First-principles data

According to GGA-PBEsol, FeCo2B in Pnma has an electronic density of states near the Fermi level (within about 0.4 eV) of 0.939 states/eV per atom, a spin polarization ratio near the Fermi energy of -49.94 % and a largest on-site spin moment of 2.243 Bohr magnetons.
At the r²SCAN+D3(BJ) level, a neutral Se vacancy (site 5 of 6) in Pt5S3Se6Te in No. 156 (cell size N_atoms = 45) shows an average displacement of first-nearest-neighbor atoms away from the defect site of -0.013 angstrom and a largest atomic shift in the host crystal of 0.127 angstrom.
According to DSH, P substituting for As in In3Al2AsSb4 in I-4m2 (1 in 5) has a computed widest band gap in the vicinity of the Fermi level of 0.771 eV and a computed occupied-unoccupied gap of 0.771 eV.
According to DFT-LDA, the (100) facet of Rb2NiSb2 in No. 63 (14.7-Å-thick slab) has an electron affinity of 2.77 eV.
At the r²SCAN level, LaYO3 in P-6m2 shows a computed widest band gap in the vicinity of the Fermi level of 2.242 eV and a computed occupied-unoccupied gap of 2.242 eV.
According to MACE-MPA-0 (machine-learned potential), CsRbPuO2Br4 in No. 8 (remark: doubtful: the cell and its end members may not have kept one structure) has a Cs2PuO2Br4–Rb2PuO2Br4 mixing energy (C2/m endmembers as reference) of 2.148 meV atom⁻¹.
At the DFT-LDA level, a (0001) film of MgGa2 (~10 Å thick, outermost Ga replaced by In) (remark: doubtful) shows an electronic density of states near the Fermi level (within about 0.2 eV) of 0.473 states/eV per atom.
At the r²SCAN+SOC level, a neutral Al self-interstitial in La2AlSi in No. 38 (cell size N_atoms = 48) shows an electronic density of states near the Fermi level (within about 0.4 eV) of 0.745 states/eV per atom.
According to r²SCAN+D3(BJ), the (100) facet of Y3Sc2InN6 in No. 12 (15.0-Å-thick slab) has an electron affinity of 2.62 eV.
At the r²SCAN level, Cd substituting for In (site 1 of 2) in InGaAs2 in Pmm2 (1 in 6) shows an energy of substitution of 0.93 eV.
According to optB88-vdW, a sheet of InGaSTe in R3m (1 layer) (remark: doubtful: it includes the strain energy of another functional's geometry) has an E_form of -0.40 eV per atom.
According to r²SCAN, the (101) surface of Sr2Cu in I4/mcm (12.9 Å film) has an electronic density of states near the Fermi level (within about 0.2 eV) of 0.743 states/eV per atom.